perovskite-type BaTiO3 incorporating 1 Y on the Ti sublattice and 1 H in the interstices per 8 formula units, most favorable arrangement found, P1 symmetry, no external stress
functional: r²SCAN+rVV10
remark: not checked against measurements
calculated energy gap: 2.86 eV

4H-carborundum [P6_3mc, #186], beryllium dopant on a silicon site paired with a gallium dopant on a silicon site (Be_Si–Ga_Si), 4H polytype, charge 0, spin 1/2, on the hexagonal site of Si and the hexagonal site of Si, about C1 symmetry, nucleus: Ga with 4 C at 1.97 to 2.09 Å, part of the defect, 3.57 Å from the atom with the most spin
functional: PBEsol on HSE06 geometries
remark: not fully relaxed; probably depends on the cell's size; the isotropic part lacks core polarization
isotropic hyperfine parameter a(⁶⁹Ga): -19.8 MHz
Ga-69 dipolar hyperfine constant A_dip (A∥ = A_iso + 2A_dip): 4.54 MHz